Relaxed structures from a DFT study of Nb on W's site beside C on Se's site in free-standing monolayer 2H-WSe2

They can include metastable forms and reference structures, such as a clean host or a free molecule. Learned potentials proposed many of the starting structures, and made any amorphous part.

A slab (CNbSe71W35, charge +2, net moment 1 μB), relaxed in r2SCAN+rVV10:
108
Lattice="19.7951 0 0 -9.8975 17.143 0 0 0 19" pbc="T T F"
Se -0.006 1.931 7.742
Se 3.377 1.884 7.806
Se 16.418 1.889 7.803
Se 1.669 4.799 7.845
Se -8.202 16.158 7.85
Se 8.198 16.15 7.834
Se 6.632 1.907 7.891
Se 9.898 1.905 7.9
Se 13.164 1.911 7.892
Se -1.67 4.789 7.859
Se 4.972 4.773 7.885
Se 8.258 4.775 7.905
Se 11.541 4.775 7.907
Se 14.824 4.773 7.891
Se -3.308 7.629 7.905
Se -0.002 7.644 7.879
Se 3.31 7.633 7.901
Se 6.609 7.634 7.913
Se 9.899 7.629 7.915
Se 13.19 7.634 7.917
Se -4.948 10.473 7.913
Se -1.652 10.474 7.914
Se 1.653 10.475 7.91
Se 4.948 10.473 7.908
Se 8.249 10.483 7.92
Se 11.55 10.483 7.922
Se -6.588 13.318 7.91
Se -3.288 13.322 7.909
Se -0.001 13.322 7.904
Se 3.288 13.323 7.905
Se 6.59 13.315 7.907
Se 9.898 13.337 7.915
Se -4.911 16.167 7.884
Se -1.637 16.183 7.897
Se 1.638 16.182 7.896
Se 4.914 16.171 7.886
W 3.34 0.027 9.522
W 16.467 0.033 9.518
W 18.055 2.835 9.464
W 1.737 2.858 9.455
W 4.957 2.859 9.536
W 14.84 2.858 9.54
W 0.004 5.738 9.534
W 3.309 5.712 9.548
Nb 9.874 17.125 9.49
W 13.18 0 9.557
W 8.26 2.866 9.569
W 11.535 2.865 9.57
W 6.601 5.72 9.569
W 9.899 5.723 9.58
W 13.193 5.721 9.574
W 16.487 5.712 9.556
W -4.945 8.574 9.583
W -1.645 8.559 9.572
W 1.644 8.56 9.569
W 4.95 8.575 9.579
W 8.256 8.58 9.586
W 11.54 8.579 9.588
W -6.586 11.426 9.587
W -3.303 11.423 9.582
W 0.002 11.423 9.577
W 3.303 11.424 9.578
W 6.587 11.423 9.583
W 9.899 11.437 9.586
W -8.231 14.296 9.567
W -4.939 14.277 9.57
W -1.64 14.283 9.574
W 1.641 14.282 9.572
W 4.94 14.275 9.566
W 8.232 14.295 9.565
W -3.285 17.14 9.558
W 0.002 17.141 9.569
C 0.014 2.124 10.068
Se 3.283 1.906 11.2
Se 6.599 1.908 11.22
Se 9.897 1.904 11.24
Se 13.195 1.908 11.221
Se 16.509 1.901 11.209
Se -1.627 4.711 11.178
Se 1.633 4.717 11.18
Se 4.949 4.753 11.221
Se 8.247 4.766 11.242
Se 11.548 4.765 11.245
Se 14.845 4.752 11.226
Se -3.293 7.601 11.241
Se 0.001 7.604 11.237
Se 3.296 7.602 11.234
Se 6.6 7.621 11.245
Se 13.196 7.622 11.249
Se -1.648 10.466 11.242
Se 1.651 10.465 11.241
Se -6.591 13.341 11.242
Se -3.291 13.334 11.243
Se 0.001 13.328 11.246
Se 3.293 13.335 11.241
Se 6.59 13.338 11.238
Se 9.896 13.36 11.235
Se -8.225 16.241 11.192
Se -4.941 16.199 11.217
Se -1.647 16.192 11.237
Se 1.649 16.191 11.237
Se 4.945 16.201 11.21
Se 8.216 16.235 11.206
Se 9.897 7.622 11.257
Se -4.942 10.472 11.258
Se 4.942 10.471 11.254
Se 8.246 10.487 11.253
Se 11.55 10.486 11.255

A slab (CNbSe71W35, charge +2, net moment 3 μB), relaxed in r2SCAN+rVV10:
108
Lattice="19.7951 0 0 -9.8975 17.143 0 0 0 19" pbc="T T F"
Se 0.001 1.946 7.719
Se 3.343 1.889 7.867
Se 6.619 1.905 7.923
Se 9.898 1.907 7.935
Se 13.176 1.904 7.923
Se 16.452 1.888 7.866
Se -1.667 4.813 7.864
Se 1.668 4.813 7.864
Se 4.96 4.768 7.922
Se 8.253 4.766 7.94
Se 11.543 4.766 7.94
Se 14.835 4.767 7.922
Se -3.309 7.637 7.925
Se 3.31 7.637 7.926
Se 6.602 7.624 7.938
Se 9.898 7.622 7.947
Se 13.193 7.623 7.938
Se 0 7.654 7.908
Se -4.947 10.474 7.94
Se -1.65 10.484 7.931
Se 1.65 10.484 7.931
Se 4.947 10.474 7.941
Se 8.25 10.474 7.947
Se 11.545 10.474 7.947
Se -6.579 13.309 7.928
Se -3.289 13.326 7.936
Se 0 13.331 7.933
Se 3.29 13.326 7.936
Se 6.579 13.309 7.929
Se 9.897 13.338 7.933
Se -8.189 16.145 7.877
Se 8.19 16.146 7.879
Se -4.908 16.173 7.908
Se -1.637 16.186 7.932
Se 1.638 16.186 7.932
Se 4.908 16.173 7.908
Nb 0.002 0.024 9.513
W -1.66 2.879 9.483
W 1.661 2.879 9.484
W 0 5.732 9.549
W 6.609 0 9.592
W 9.898 0.003 9.604
W 13.186 0 9.592
W 4.95 2.849 9.573
W 14.845 2.849 9.573
W 8.25 2.857 9.604
W 11.545 2.857 9.604
W -3.291 5.719 9.574
W 3.291 5.719 9.574
W 6.598 5.718 9.602
W 9.898 5.716 9.611
W 13.197 5.718 9.602
W -4.95 8.571 9.607
W -1.651 8.577 9.592
W 1.651 8.577 9.592
W 4.951 8.571 9.607
W 8.244 8.57 9.614
W 11.551 8.57 9.614
W -6.594 11.423 9.61
W -3.295 11.424 9.606
W 0 11.429 9.603
W 3.295 11.424 9.607
W 6.595 11.423 9.61
W 9.898 11.444 9.61
W -8.22 14.273 9.587
W -4.941 14.285 9.596
W -1.643 14.283 9.603
W 1.644 14.283 9.603
W 4.941 14.285 9.597
W 8.22 14.272 9.588
W -6.559 17.138 9.556
W 6.559 17.138 9.556
C 0.001 2.047 10.213
Se 3.247 1.906 11.206
Se 16.549 1.905 11.206
Se -1.618 4.73 11.209
Se 1.618 4.73 11.209
Se 4.933 4.752 11.248
Se 14.863 4.752 11.248
Se 0 7.61 11.247
Se -8.225 16.22 11.224
Se 8.227 16.221 11.223
Se 6.588 1.905 11.26
Se 9.898 1.906 11.274
Se 13.207 1.905 11.26
Se 8.244 4.761 11.274
Se 11.552 4.761 11.274
Se -3.291 7.609 11.261
Se 3.291 7.609 11.261
Se 6.594 7.615 11.28
Se 9.898 7.619 11.281
Se 13.202 7.615 11.279
Se -4.943 10.473 11.277
Se -1.646 10.471 11.271
Se 1.646 10.471 11.272
Se 4.943 10.473 11.278
Se 8.249 10.48 11.278
Se 11.546 10.48 11.278
Se -6.586 13.333 11.27
Se -3.296 13.333 11.27
Se 0 13.331 11.275
Se 3.296 13.333 11.27
Se 6.586 13.333 11.271
Se 9.898 13.361 11.26
Se -4.939 16.197 11.255
Se -1.648 16.191 11.269
Se 1.648 16.192 11.269
Se 4.939 16.197 11.255

A slab (CNbSe71W35, charge +1), relaxed in r2SCAN+rVV10:
108
Lattice="19.7951 0 0 -9.8975 17.143 0 0 0 19" pbc="T T F"
Se -0.012 1.932 7.732
Se 3.364 1.878 7.837
Se 16.425 1.893 7.822
Se 8.194 16.14 7.831
Se 6.626 1.904 7.902
Se 9.898 1.908 7.911
Se 13.168 1.909 7.904
Se -1.667 4.777 7.887
Se 1.662 4.81 7.851
Se 4.968 4.773 7.895
Se 8.258 4.772 7.917
Se 11.541 4.774 7.919
Se 14.83 4.775 7.907
Se -3.309 7.628 7.92
Se 3.31 7.636 7.911
Se 6.607 7.632 7.921
Se 9.901 7.63 7.927
Se 13.193 7.63 7.93
Se -0.004 7.65 7.894
Se -4.947 10.474 7.927
Se -1.653 10.475 7.925
Se 1.649 10.479 7.919
Se 4.948 10.476 7.919
Se 8.252 10.478 7.929
Se 11.549 10.48 7.934
Se -6.589 13.317 7.923
Se -3.293 13.322 7.923
Se -0.002 13.326 7.916
Se 3.289 13.323 7.913
Se 6.587 13.312 7.915
Se 9.899 13.334 7.922
Se -8.212 16.163 7.875
Se -4.909 16.165 7.892
Se -1.638 16.182 7.911
Se 1.635 16.183 7.906
Se 4.916 16.175 7.895
W 3.348 0.005 9.537
W 16.479 0.029 9.525
W 18.08 2.806 9.485
W 1.706 2.876 9.466
W 4.957 2.861 9.546
W 0.009 5.743 9.546
Nb 9.828 17.139 9.498
W 9.898 0.002 9.579
W 8.255 2.861 9.578
W 11.539 2.865 9.58
W 14.839 2.86 9.554
W 3.302 5.714 9.556
W 6.601 5.72 9.577
W 9.898 5.724 9.59
W 13.194 5.717 9.586
W 16.493 5.712 9.572
W -4.947 8.576 9.596
W -1.649 8.563 9.584
W 1.648 8.567 9.578
W 4.951 8.577 9.586
W 8.252 8.575 9.594
W 11.545 8.576 9.599
W -6.589 11.423 9.598
W -3.299 11.423 9.594
W 0 11.427 9.588
W 3.299 11.424 9.586
W 6.592 11.422 9.59
W 9.897 11.438 9.594
W -8.235 14.293 9.577
W -4.943 14.283 9.582
W -1.644 14.281 9.585
W 1.645 14.283 9.58
W 4.938 14.278 9.572
W 8.234 14.287 9.57
W -3.287 17.139 9.57
W 3.28 17.14 9.566
C 0.042 2.099 10.133
Se 3.275 1.905 11.196
Se 6.594 1.907 11.23
Se 9.897 1.906 11.248
Se 13.196 1.903 11.23
Se 16.509 1.894 11.217
Se -1.62 4.704 11.185
Se 1.631 4.729 11.194
Se 4.946 4.755 11.227
Se 8.246 4.764 11.248
Se 14.848 4.752 11.239
Se 0.003 7.612 11.246
Se 3.298 7.606 11.24
Se 3.295 13.335 11.247
Se 6.588 13.337 11.241
Se 9.893 13.358 11.244
Se -8.24 16.243 11.191
Se -4.936 16.198 11.236
Se -1.646 16.192 11.245
Se 1.647 16.19 11.244
Se 4.949 16.203 11.214
Se 8.209 16.222 11.225
Se 11.546 4.764 11.254
Se -3.294 7.604 11.253
Se 6.597 7.619 11.253
Se 9.897 7.623 11.264
Se 13.198 7.619 11.26
Se -4.943 10.474 11.268
Se -1.646 10.468 11.254
Se 1.65 10.469 11.25
Se 4.944 10.474 11.258
Se 8.247 10.482 11.26
Se 11.546 10.485 11.263
Se -6.594 13.34 11.252
Se -3.295 13.334 11.253
Se 0.002 13.332 11.254

A slab (CNbSe71W35, charge +1, net moment 2 μB), relaxed in r2SCAN+rVV10:
108
Lattice="19.7951 0 0 -9.8975 17.143 0 0 0 19" pbc="T T F"
Se 0 1.944 7.717
Se 3.341 1.89 7.866
Se 6.619 1.906 7.926
Se 9.897 1.905 7.936
Se 13.176 1.906 7.926
Se 16.454 1.89 7.867
Se -1.666 4.809 7.871
Se 1.666 4.809 7.871
Se 4.96 4.767 7.923
Se 8.252 4.767 7.942
Se 11.543 4.767 7.942
Se 14.835 4.767 7.924
Se -3.307 7.636 7.929
Se 3.307 7.636 7.929
Se 6.604 7.625 7.944
Se 9.897 7.62 7.947
Se 13.191 7.626 7.944
Se 0 7.653 7.906
Se -4.947 10.472 7.938
Se -1.652 10.484 7.936
Se 1.652 10.484 7.936
Se 4.947 10.472 7.939
Se 8.246 10.474 7.947
Se 11.549 10.474 7.947
Se -6.586 13.313 7.934
Se -3.289 13.325 7.935
Se 0 13.329 7.934
Se 3.289 13.325 7.935
Se 6.586 13.313 7.934
Se 9.897 13.327 7.93
Se -8.189 16.149 7.862
Se 8.189 16.148 7.862
Se -4.91 16.17 7.908
Se -1.639 16.186 7.933
Se 1.639 16.186 7.933
Se 4.91 16.17 7.908
Nb 0 0.004 9.494
W -1.655 2.868 9.486
W 1.654 2.868 9.486
W 6.606 -0.001 9.591
W 9.898 0 9.603
W 13.189 -0.001 9.591
W 4.945 2.849 9.572
W 14.85 2.849 9.572
W 8.253 2.858 9.604
W 11.542 2.858 9.604
W -3.293 5.717 9.577
W 0 5.737 9.551
W 3.293 5.717 9.576
W 6.595 5.717 9.603
W 9.898 5.716 9.612
W 13.2 5.717 9.603
W -4.947 8.573 9.608
W -1.647 8.573 9.593
W 1.647 8.573 9.594
W 4.948 8.573 9.608
W 8.252 8.572 9.615
W 11.543 8.572 9.615
W -6.587 11.421 9.609
W -3.301 11.426 9.606
W 0 11.429 9.604
W 3.301 11.426 9.607
W 6.587 11.421 9.61
W 9.898 11.432 9.608
W -8.239 14.288 9.582
W -4.939 14.281 9.594
W -1.642 14.283 9.603
W 1.642 14.283 9.603
W 4.939 14.281 9.595
W 8.239 14.288 9.582
W -6.562 17.14 9.551
W 6.562 17.14 9.551
C 0 2.024 10.223
Se 3.245 1.901 11.206
Se 16.55 1.901 11.206
Se -1.617 4.726 11.207
Se 1.617 4.726 11.207
Se 4.933 4.749 11.249
Se 14.862 4.75 11.249
Se -8.23 16.228 11.222
Se 8.23 16.229 11.222
Se 6.587 1.905 11.255
Se 9.897 1.903 11.273
Se 13.208 1.905 11.256
Se 8.242 4.761 11.273
Se 11.553 4.761 11.273
Se -3.289 7.608 11.261
Se 0 7.609 11.253
Se 3.289 7.608 11.261
Se 6.595 7.617 11.276
Se 9.898 7.618 11.283
Se 13.2 7.617 11.275
Se -4.943 10.472 11.28
Se -1.649 10.472 11.268
Se 1.649 10.471 11.269
Se 4.943 10.472 11.28
Se 8.246 10.482 11.277
Se 11.549 10.482 11.276
Se -6.597 13.34 11.26
Se -3.296 13.335 11.269
Se 0 13.33 11.274
Se 3.296 13.335 11.269
Se 6.597 13.34 11.26
Se 9.898 13.355 11.255
Se -4.944 16.195 11.25
Se -1.65 16.191 11.266
Se 1.65 16.191 11.266
Se 4.944 16.195 11.25

A slab (CNbSe71W35, net moment 1 μB), relaxed in r2SCAN+rVV10:
108
Lattice="19.7951 0 0 -9.8975 17.143 0 0 0 19" pbc="T T F"
Se -0.002 1.945 7.713
Se 3.341 1.888 7.877
Se 6.616 1.904 7.934
Se 9.897 1.908 7.945
Se 13.177 1.905 7.933
Se 16.451 1.89 7.872
Se -1.662 4.8 7.894
Se 1.661 4.806 7.888
Se 4.957 4.77 7.931
Se 8.252 4.768 7.95
Se 11.543 4.768 7.949
Se 14.838 4.77 7.932
Se -3.306 7.635 7.94
Se 3.306 7.636 7.939
Se -0.001 7.656 7.916
Se -1.651 10.483 7.947
Se 1.65 10.484 7.946
Se 4.946 10.475 7.95
Se -6.584 13.314 7.94
Se -3.291 13.326 7.945
Se -0.001 13.331 7.945
Se 3.289 13.326 7.943
Se 6.583 13.314 7.938
Se 9.897 13.333 7.942
Se 8.193 16.148 7.868
Se -8.196 16.151 7.877
Se -4.912 16.171 7.917
Se -1.638 16.185 7.94
Se 1.637 16.185 7.939
Se 4.913 16.173 7.917
Se 6.601 7.626 7.953
Se 9.898 7.624 7.957
Se 13.194 7.626 7.954
Se -4.947 10.475 7.951
Se 8.248 10.476 7.955
Se 11.547 10.477 7.956
Nb -0.011 0.024 9.504
W 18.147 2.841 9.499
W 1.642 2.853 9.498
W 3.333 -0.001 9.559
W 9.897 0.001 9.609
W 16.468 0.004 9.555
W 4.946 2.855 9.578
W 8.249 2.859 9.61
W 11.545 2.86 9.61
W 14.848 2.854 9.578
W -3.293 5.72 9.587
W 0.002 5.747 9.564
W 3.293 5.719 9.586
W 6.595 5.715 9.61
W 9.897 5.718 9.619
W 13.199 5.715 9.611
W -4.946 8.574 9.617
W -1.648 8.573 9.604
W 1.647 8.574 9.604
W 4.946 8.574 9.616
W 8.248 8.574 9.622
W 11.547 8.574 9.622
W -6.591 11.425 9.618
W -3.298 11.427 9.616
W 0 11.43 9.613
W 3.297 11.427 9.615
W 6.591 11.425 9.616
W 9.897 11.436 9.615
W -8.23 14.288 9.589
W -4.942 14.282 9.603
W -1.646 14.284 9.611
W 1.645 14.285 9.61
W 4.94 14.281 9.6
W 8.229 14.287 9.588
W -3.289 17.139 9.598
W 3.287 17.139 9.596
C 0.007 2.032 10.268
Se 3.249 1.901 11.213
Se 16.542 1.899 11.215
Se -1.615 4.719 11.209
Se 1.617 4.724 11.213
Se -8.235 16.23 11.224
Se 8.23 16.227 11.229
Se 6.585 1.904 11.261
Se 9.897 1.906 11.276
Se 13.209 1.903 11.26
Se 4.932 4.751 11.257
Se 8.243 4.761 11.278
Se 11.551 4.761 11.279
Se 14.862 4.75 11.257
Se -3.291 7.608 11.271
Se 0 7.615 11.265
Se 3.29 7.609 11.269
Se 6.594 7.617 11.281
Se 9.897 7.621 11.287
Se 13.201 7.616 11.282
Se -4.945 10.476 11.286
Se -1.648 10.473 11.278
Se 1.648 10.473 11.277
Se 4.944 10.476 11.284
Se 8.248 10.484 11.283
Se 11.546 10.484 11.283
Se -6.595 13.341 11.271
Se -3.298 13.336 11.276
Se 0 13.334 11.279
Se 3.298 13.336 11.275
Se 6.593 13.341 11.269
Se 9.896 13.362 11.258
Se -4.945 16.198 11.256
Se -1.649 16.192 11.274
Se 1.649 16.192 11.273
Se 4.948 16.199 11.25

A slab (CNbSe71W35, net moment 3 μB), relaxed in r2SCAN+rVV10:
108
Lattice="19.7951 0 0 -9.8975 17.143 0 0 0 19" pbc="T T F"
Se -0.001 1.939 7.697
Se 3.314 1.9 7.908
Se 6.609 1.905 7.949
Se 13.186 1.906 7.95
Se 16.481 1.9 7.907
Se -1.66 4.785 7.916
Se 1.66 4.785 7.916
Se 4.957 4.766 7.949
Se 14.838 4.767 7.948
Se 0 7.636 7.94
Se 9.898 13.325 7.948
Se -8.201 16.157 7.886
Se -4.92 16.176 7.933
Se 4.92 16.176 7.933
Se 8.201 16.156 7.884
Se 9.897 1.905 7.962
Se 8.25 4.765 7.967
Se 11.545 4.765 7.966
Se -3.301 7.628 7.955
Se 3.301 7.628 7.955
Se 6.601 7.624 7.968
Se 9.898 7.619 7.971
Se 13.194 7.624 7.968
Se -4.945 10.471 7.965
Se -1.65 10.479 7.964
Se 1.651 10.479 7.964
Se 4.945 10.471 7.965
Se 8.246 10.474 7.97
Se 11.55 10.474 7.97
Se -6.59 13.319 7.957
Se -3.291 13.326 7.961
Se 0 13.328 7.961
Se 3.291 13.327 7.96
Se 6.59 13.319 7.957
Se -1.643 16.187 7.959
Se 1.643 16.187 7.959
Nb -0.002 0.053 9.51
W -1.583 2.826 9.537
W 1.581 2.827 9.538
W 3.326 -0.001 9.577
W 6.6 0 9.616
W 9.898 -0.001 9.627
W 13.195 0 9.615
W 16.47 0 9.577
W 4.946 2.856 9.601
W 8.247 2.855 9.627
W 11.548 2.855 9.627
W 14.85 2.857 9.6
W 0.001 5.724 9.587
W 3.301 5.714 9.606
W 6.595 5.716 9.627
W 9.898 5.714 9.635
W 13.2 5.716 9.627
W 16.494 5.714 9.606
W -4.944 8.569 9.632
W -1.645 8.569 9.622
W 1.645 8.569 9.622
W 4.944 8.569 9.632
W 8.25 8.572 9.637
W 11.546 8.572 9.637
W -6.589 11.424 9.632
W -3.299 11.427 9.631
W 0 11.427 9.63
W 3.3 11.427 9.631
W 6.589 11.424 9.632
W 9.898 11.433 9.629
W -8.249 14.287 9.604
W -4.942 14.285 9.618
W -1.645 14.283 9.628
W 1.645 14.283 9.627
W 4.942 14.286 9.618
W 8.249 14.287 9.603
C 0 2.026 10.46
Se 3.234 1.908 11.236
Se 16.561 1.907 11.236
Se -1.624 4.714 11.241
Se 1.625 4.714 11.242
Se -8.246 16.234 11.244
Se 8.246 16.234 11.245
Se 6.582 1.904 11.282
Se 9.898 1.903 11.293
Se 13.213 1.905 11.282
Se 4.936 4.75 11.277
Se 14.859 4.75 11.277
Se 8.242 4.759 11.295
Se 11.553 4.759 11.295
Se -3.288 7.604 11.289
Se 0 7.6 11.282
Se 3.288 7.604 11.289
Se 6.595 7.616 11.298
Se 9.898 7.617 11.303
Se 13.2 7.617 11.298
Se -4.944 10.472 11.3
Se -1.648 10.47 11.294
Se 1.649 10.47 11.294
Se 4.944 10.472 11.3
Se 8.247 10.483 11.297
Se 11.549 10.483 11.297
Se -6.603 13.345 11.281
Se -3.299 13.336 11.292
Se 0 13.331 11.297
Se 3.3 13.337 11.292
Se 6.603 13.345 11.281
Se 9.898 13.353 11.279
Se -4.954 16.199 11.275
Se -1.653 16.193 11.289
Se 1.654 16.192 11.289
Se 4.954 16.199 11.274

A slab (CNbSe71W35, charge -1), relaxed in r2SCAN+rVV10:
108
Lattice="19.7951 0 0 -9.8975 17.143 0 0 0 19" pbc="T T F"
Se 0 1.955 7.693
Se 3.317 1.892 7.917
Se 16.478 1.892 7.917
Se -1.661 4.811 7.895
Se 1.662 4.812 7.895
Se 0 7.657 7.931
Se -8.193 16.15 7.896
Se 8.193 16.15 7.896
Se -4.914 16.174 7.94
Se 4.915 16.174 7.94
Se 6.609 1.902 7.961
Se 9.898 1.906 7.976
Se 13.187 1.902 7.961
Se 4.951 4.763 7.956
Se 8.249 4.761 7.977
Se 11.546 4.761 7.977
Se 14.845 4.763 7.956
Se -3.304 7.638 7.954
Se 3.305 7.638 7.954
Se 6.6 7.619 7.976
Se 9.898 7.617 7.982
Se 13.195 7.619 7.976
Se -4.947 10.474 7.971
Se -1.65 10.488 7.963
Se 1.65 10.488 7.963
Se 4.947 10.474 7.972
Se 8.248 10.473 7.976
Se 11.548 10.473 7.976
Se -6.582 13.315 7.96
Se -3.29 13.328 7.966
Se 0 13.335 7.968
Se 3.29 13.328 7.966
Se 6.582 13.315 7.96
Se 9.898 13.332 7.962
Se -1.639 16.187 7.966
Se 1.64 16.187 7.966
Nb 0 0.054 9.524
W -1.585 2.861 9.508
W 1.585 2.861 9.508
W 4.934 2.845 9.602
W 14.861 2.845 9.602
W 8.244 2.854 9.638
W 11.551 2.854 9.638
W -3.287 5.724 9.6
W 0 5.737 9.567
W 3.287 5.724 9.6
W 6.592 5.71 9.633
W 9.898 5.711 9.644
W 13.204 5.71 9.633
W -4.943 8.571 9.635
W -1.648 8.579 9.617
W 1.648 8.579 9.618
W 4.944 8.571 9.635
W 8.246 8.571 9.643
W 11.549 8.571 9.643
W -6.592 11.425 9.637
W -3.296 11.428 9.634
W 0 11.431 9.632
W 3.296 11.428 9.634
W 6.592 11.425 9.637
W 9.898 11.433 9.634
W -8.231 14.286 9.607
W -4.939 14.283 9.624
W -1.646 14.284 9.634
W 1.646 14.284 9.634
W 4.939 14.282 9.624
W 8.231 14.286 9.607
W -6.575 17.127 9.583
W -3.292 17.138 9.624
W 0 17.141 9.637
W 3.292 17.138 9.624
W 6.575 17.127 9.583
C 0 1.954 10.36
Se 3.213 1.899 11.216
Se 16.582 1.899 11.216
Se -1.609 4.724 11.224
Se 1.609 4.725 11.224
Se 6.574 1.902 11.287
Se 9.898 1.904 11.302
Se 13.221 1.902 11.287
Se 4.918 4.748 11.274
Se 14.877 4.748 11.274
Se 8.239 4.758 11.303
Se 11.556 4.758 11.302
Se -3.284 7.609 11.286
Se 0 7.608 11.269
Se 3.284 7.609 11.286
Se 6.59 7.613 11.301
Se 9.898 7.618 11.307
Se 13.205 7.613 11.301
Se -4.943 10.474 11.302
Se -1.646 10.472 11.295
Se 1.647 10.472 11.295
Se 4.943 10.474 11.302
Se 8.248 10.482 11.302
Se 11.547 10.483 11.302
Se -6.596 13.341 11.289
Se -3.299 13.334 11.297
Se 0 13.332 11.3
Se 3.299 13.334 11.297
Se 6.596 13.341 11.289
Se 9.898 13.36 11.276
Se -8.24 16.223 11.252
Se -4.95 16.195 11.279
Se -1.651 16.19 11.298
Se 1.652 16.19 11.298
Se 4.95 16.195 11.279
Se 8.24 16.223 11.252

A slab (CNbSe71W35, charge -1, net moment 2 μB), relaxed in r2SCAN+rVV10:
108
Lattice="19.7951 0 0 -9.8975 17.143 0 0 0 19" pbc="T T F"
Se -0.002 1.937 7.698
Se 3.319 1.898 7.905
Se 16.474 1.9 7.904
Se -1.658 4.778 7.929
Se 1.657 4.779 7.927
Se 4.956 4.769 7.949
Se 0 7.639 7.941
Se -8.207 16.157 7.89
Se -4.923 16.178 7.939
Se 4.924 16.179 7.939
Se 8.207 16.157 7.888
Se 6.607 1.904 7.954
Se 9.897 1.906 7.965
Se 13.188 1.905 7.954
Se 8.251 4.765 7.968
Se 11.544 4.765 7.968
Se 14.839 4.77 7.95
Se -3.3 7.627 7.96
Se 3.3 7.627 7.959
Se 6.599 7.624 7.972
Se 9.898 7.623 7.975
Se 13.196 7.624 7.973
Se -4.946 10.474 7.97
Se -1.649 10.478 7.968
Se 1.649 10.478 7.967
Se 4.946 10.474 7.969
Se 8.247 10.476 7.973
Se 11.548 10.477 7.973
Se -6.588 13.32 7.957
Se -3.293 13.327 7.964
Se 0 13.33 7.965
Se 3.293 13.327 7.964
Se 6.588 13.32 7.956
Se 9.897 13.332 7.957
Se -1.641 16.186 7.96
Se 1.641 16.186 7.959
Nb -0.002 0.06 9.516
W -1.587 2.806 9.541
W 1.584 2.808 9.541
W 3.319 0.007 9.578
W 9.898 -0.001 9.628
W 16.477 0.009 9.576
W 4.943 2.862 9.601
W 8.246 2.856 9.628
W 11.548 2.856 9.628
W 14.851 2.862 9.602
W 0 5.735 9.592
W 3.304 5.714 9.61
W 6.595 5.713 9.628
W 9.897 5.716 9.636
W 13.199 5.713 9.629
W 16.491 5.715 9.611
W -4.942 8.572 9.635
W -1.645 8.567 9.626
W 1.644 8.568 9.625
W 4.942 8.572 9.634
W 8.247 8.573 9.638
W 11.548 8.574 9.639
W -6.592 11.428 9.634
W -3.297 11.426 9.634
W 0 11.428 9.633
W 3.297 11.426 9.633
W 6.592 11.428 9.633
W 9.897 11.436 9.631
W -8.238 14.287 9.606
W -4.945 14.285 9.62
W -1.647 14.284 9.629
W 1.647 14.284 9.629
W 4.945 14.285 9.619
W 8.238 14.287 9.606
W -3.294 17.139 9.617
W 3.294 17.139 9.616
C 0 2.035 10.468
Se 3.241 1.906 11.24
Se 16.553 1.906 11.241
Se -1.623 4.708 11.238
Se 1.624 4.709 11.239
Se -8.249 16.234 11.246
Se 8.248 16.235 11.247
Se 6.58 1.904 11.28
Se 9.897 1.905 11.292
Se 13.215 1.903 11.279
Se 4.936 4.751 11.28
Se 8.243 4.759 11.295
Se 11.551 4.759 11.295
Se 14.859 4.751 11.281
Se -3.289 7.604 11.292
Se 0 7.604 11.288
Se 3.289 7.604 11.291
Se 6.593 7.616 11.297
Se 9.897 7.62 11.302
Se 13.201 7.616 11.298
Se -4.945 10.475 11.301
Se -1.648 10.47 11.295
Se 1.648 10.47 11.295
Se 4.945 10.475 11.3
Se 8.248 10.485 11.298
Se 11.547 10.485 11.298
Se -6.6 13.346 11.287
Se -3.301 13.337 11.293
Se 0 13.334 11.297
Se 3.301 13.337 11.292
Se 6.6 13.346 11.286
Se 9.897 13.36 11.276
Se -4.957 16.202 11.271
Se -1.652 16.192 11.291
Se 1.652 16.192 11.29
Se 4.958 16.203 11.27
